Computed values

| crystal | space group | functional | unscreened plasma energy of free electrons [eV] | lowest plasmon [eV] | width of clear window above plasmon [eV] | plasmonic quality −ε1/ε2 at 633 nm | sunlight absorbed by an opaque piece [%] | daylight through a 10 nm film [%] |
|---|---|---|---|---|---|---|---|---|
| Cu3MgTe4 | #215 | r²SCAN | 3.97 | 2.25 | 0.00 | 1.5 | 41 | 87 |